Computed values

Task: estimate the TASK result for W on In's site with added H near the interface of amorphous HfO2 on amorphous In3GaZn2O8 (3.0 Å into the amorphous In3GaZn2O8 from interface 1) (remark: one site in one model; the glass itself may hold the carrier; the passivant doesn't stay bonded at the defect; the same calculation in HSE06 missed its lab check).
Answer: trap energy ET − EV for the +4/+3 transition, with respect to the a-In3GaZn2O8 valence band 1.59 eV and trap energy ET − EV for the +3/+1 transition, with respect to the a-In3GaZn2O8 valence band 1.62 eV

Q: What does r²SCAN give for hydrogen interstitial near the heterointerface of an amorphous Al2O3 film on amorphous In3GaZn2O8 (depth of 2.8 Å in amorphous In3GaZn2O8 from interface 1, 1 O neighbor(s) in charge state +1, 1 In and 1 Zn neighbor(s) in charge state -1) (remark: one site in one model; one charge is only metastable; its depth differs with its charge; the same calculation in HSE06 missed its lab check)?
A: The trap energy ET − EV for the +1/0 transition, with respect to the a-In3GaZn2O8 valence band is 3.83 eV and the trap energy ET − EV for the +1/-1 transition, with respect to the a-In3GaZn2O8 valence band is 2.22 eV.